Formula	Symmetry	Theory	Result
CaFe2O4-type TiCrNaO4	-	r2SCAN+U	stabilisation energy of spiral magnetic order with respect to the lowest-energy collinear order 0.5 meV per magnetic atom; spin-spiral rotation angle per unit length 318 ° per nm; modulation period of the spiral spin structure 11 Å; deviation from collinearity of the nearest mutually rotated spins in the spin spiral 86 °
FeMoF6	P2/c	r2SCAN+U	stabilisation energy of spiral magnetic order with respect to the lowest-energy collinear order 1.9 meV per magnetic atom; spin-spiral rotation angle per unit length 113 ° per nm; modulation period of the spiral spin structure 32 Å; deviation from collinearity of the nearest mutually rotated spins in the spin spiral 88 °
LiMn2FeTe4	I-42m	r2SCAN+rVV10	stabilisation energy of spiral magnetic order with respect to the lowest-energy collinear order 0.0 meV per magnetic atom; spin-spiral rotation angle per unit length 0 ° per nm; deviation from collinearity of the nearest mutually rotated spins in the spin spiral 0.00 °; proportion of the spin-twist energy penalty cancelled by competing interactions 55 %
NiFe2O4 (nickel ferrite)	Pmma, no. 51	r2SCAN+U	stabilisation energy of spiral magnetic order with respect to the lowest-energy collinear order 2.9 meV per magnetic atom
Al3Co4Fe	P4/mmm, no. 123	r2SCAN	stabilisation energy of spiral magnetic order with respect to the lowest-energy collinear order 0.0 meV per magnetic atom; deviation from collinearity of the nearest mutually rotated spins in the spin spiral 0.00 °; spin-spiral rotation angle per unit length 0 ° per nm
Ru2Sr2O7	Ima2, no. 46	r2SCAN	stabilisation energy of spiral magnetic order with respect to the lowest-energy collinear order 0.0 meV per magnetic atom; spin-spiral rotation angle per unit length 0 ° per nm; deviation from collinearity of the nearest mutually rotated spins in the spin spiral 0.00 °; proportion of the spin-twist energy penalty cancelled by competing interactions 45 %
Rb5Li5CdMn4Se10	Cm	r2SCAN+rVV10	stabilisation energy of spiral magnetic order with respect to the lowest-energy collinear order 10.6 meV per magnetic atom; spin-spiral rotation angle per unit length 289 ° per nm; modulation period of the spiral spin structure 12 Å; deviation from collinearity of the nearest mutually rotated spins in the spin spiral 61 °
MoOsScZnBa4O12	P63mc, no. 186	r2SCAN+U+rVV10	stabilisation energy of spiral magnetic order with respect to the lowest-energy collinear order 1.9 meV per magnetic atom; modulation period of the spiral spin structure 9 Å; deviation from collinearity of the nearest mutually rotated spins in the spin spiral 60 °; spin-spiral rotation angle per unit length 416 ° per nm